Computed values

- orthorhombic ordered Mg0.5Zn0.5S (Pna21), +1% biaxial (001) strain at constant perpendicular cell length: DFT-PBEsol lowest zone-centre optic mode frequency (negative when imaginary) 72.84 cm⁻¹, relative permittivity ε_r (electronic contribution, averaged over directions) 4.981, directionally averaged long-wavelength refractive index 2.232
- rhombohedral InHBrI (R3m), at the lattice parameters of YHBrI: DFT (LDA) lowest zone-centre optic mode frequency (negative when imaginary) -55.52 cm⁻¹
- tetragonal ordered Zr0.5Ti0.5PtSi (P-4m2), under biaxial strain of -0.8% in the (100) plane: DFT-r2SCAN lowest zone-centre optic mode frequency (negative when imaginary) 105.1 cm⁻¹, relative permittivity ε_r (electronic contribution, averaged over directions) 15.70, directionally averaged long-wavelength refractive index 3.962
- cubic Pt7Ni (Fm-3m): EAM (force field) lowest zone-centre optic mode frequency (negative when imaginary) 68.77 cm⁻¹
- trigonal CuAu2NiIn (P3m1): DFT-PBEsol lowest zone-centre optic mode frequency (negative when imaginary) 69.14 cm⁻¹
- rhombohedral Ca2Zn3Si (R-3m): MACE-MPA-0 (machine-learned potential) lowest zone-centre optic mode frequency (negative when imaginary) 97.55 cm⁻¹
- BaV2P2 (I4/mmm): PET-OMat-S (machine-learned potential) lowest zone-centre optic mode frequency (negative when imaginary) 99.97 cm⁻¹
- MoSi2-type Au2Al (I4/mmm): DFT-PBEsol lowest zone-centre optic mode frequency (negative when imaginary) 91.96 cm⁻¹
- rhombohedral Y2In2GaN5 (R-3m), under biaxial strain of -2.25% in the (10-10) plane: DFT-PBEsol lowest zone-centre optic mode frequency (negative when imaginary) 47.78 cm⁻¹
- orthorhombic BN (Fmm2), sheared by +6.75% between the [001] and [100] axes: r2SCAN+rVV10 lowest zone-centre optic mode frequency (negative when imaginary) 765.9 cm⁻¹
- cubic KTaO3, sheared by +3.6% between the [001] and [110] axes: DFT-PBEsol (remark: doubtful: two programs disagree under PBEsol) lowest zone-centre optic mode frequency (negative when imaginary) 29.47 cm⁻¹
- tetragonal TiPt5P (P4/mmm): HISS lowest zone-centre optic mode frequency (negative when imaginary) 72.68 cm⁻¹
- trigonal ordered Cd0.75Zn0.25S0.5Te0.5 (P3m1), pressure: 3 GPa: DFT-HSE06 lowest zone-centre optic mode frequency (negative when imaginary) 21.71 cm⁻¹
- tetragonal ordered Mg0.5Zn0.5La (P4/mmm): DFT-r2SCAN lowest zone-centre optic mode frequency (negative when imaginary) 82.61 cm⁻¹
- orthorhombic ordered Ba0.5Sr0.5Sc2InGa (Amm2): DFT-r2SCAN lowest zone-centre optic mode frequency (negative when imaginary) 61.20 cm⁻¹
- hexagonal RbScO2 (P63/mmc), +2% [1-100] uniaxial strain, lateral dimensions fixed: CAM-B3LYP lowest zone-centre optic mode frequency (negative when imaginary) 66.47 cm⁻¹
- V2MoO8 (Cmm2): DFT-PBEsol lowest zone-centre optic mode frequency (negative when imaginary) -121.1 cm⁻¹
- orthorhombic Al3RhGa2 (Immm): DFT-PBEsol lowest zone-centre optic mode frequency (negative when imaginary) 53.15 cm⁻¹
- ε1-Cu3Ge (Pmmn), +1.5% biaxial (001) strain at constant perpendicular cell length: PET-OMat-S (machine-learned potential) lowest zone-centre optic mode frequency (negative when imaginary) 94.61 cm⁻¹
- orthorhombic Li2SnO3 (Cmmm), under uniaxial strain of +1.2% in the [100] direction: PET-OMat-S (machine-learned potential) lowest zone-centre optic mode frequency (negative when imaginary) 226.2 cm⁻¹
- tetragonal Sc2NbAlC (P4/mmm): MACE-MPA-0 (machine-learned potential) lowest zone-centre optic mode frequency (negative when imaginary) 86.21 cm⁻¹
- SrAl2C2 (P-3m1): DFT-PBEsol lowest zone-centre optic mode frequency (negative when imaginary) 143.5 cm⁻¹, average lattice thermal conductivity at 300 K 19.84 W m-1 K-1, 300 K lattice thermal conductivity (LTC) transverse to the c axis 23.00 W m-1 K-1, average lattice thermal conductivity of the isotopically pure crystal at 300 K 20.00 W m-1 K-1
- tetragonal MnFeZn4 (P4/mmm): SevenNet-l3i5 (machine-learned potential) lowest zone-centre optic mode frequency (negative when imaginary) 24.39 cm⁻¹
- W3Mo3Al2 (R32): PET-OMAD-S (machine-learned potential) lowest zone-centre optic mode frequency (negative when imaginary) 127.0 cm⁻¹